DFT results

At the SevenNet-l3i5 (machine-learned potential) level, Pb5Ge3O8 (I4mm) (remark: without LO-TO splitting) shows a highest-frequency Γ mode without LO–TO splitting of 497 cm-1.

At the PBEsol level, YSc₂GaC (P4/mmm) (remark: without LO-TO splitting) shows a highest-frequency Γ mode without LO–TO splitting of 461 cm-1.

According to MACE-MPA-0 (machine-learned potential), Y₄BiSbS₄ (P4/mmm) (remark: without LO-TO splitting) has a highest-frequency Γ mode without LO–TO splitting of 311 cm-1.

At the PBEsol level, ordered Mg₀.₇₅Zn₀.₂₅O (Pmmm) (+1% biaxial strain in the (100) plane) (remark: without LO-TO splitting) shows a highest-frequency Γ mode without LO–TO splitting of 559 cm-1.

According to BLYP, LiHfIrSn (F4̄3m) (remark: without LO-TO splitting) has a highest-frequency Γ mode without LO–TO splitting of 366 cm-1.

According to PET-OMat-S (machine-learned potential), TiIr4Ge3 (I4/mmm) (remark: without LO-TO splitting) has a highest-frequency Γ mode without LO–TO splitting of 244 cm-1.

According to PBEsol, CsNa4Cl5 (Immm) (remark: without LO-TO splitting) has a highest-frequency Γ mode without LO–TO splitting of 224 cm-1.

At the PBEsol level, Y₄SnAsS₂ (P2/m) (remark: without LO-TO splitting) shows a highest-frequency Γ mode without LO–TO splitting of 275 cm-1.

According to PBEsol, LaVSe₄ (I4₁/a) (remark: without LO-TO splitting) has a highest-frequency Γ mode without LO–TO splitting of 359 cm-1.

According to LDA, KBaSb (F4̄3m) (remark: without LO-TO splitting) has a highest-frequency Γ mode without LO–TO splitting of 121 cm-1.

According to rVV10, C10H4Br2N4S4 (P21/c) (at 4 GPa) (remark: without LO-TO splitting) has a highest-frequency Γ mode without LO–TO splitting of 3195 cm-1.

At the PET-MAD-S 1.6 (machine-learned potential) level, Na₃AsS₄ (Pmn2₁) (remark: without LO-TO splitting) shows a highest-frequency Γ mode without LO–TO splitting of 414 cm-1.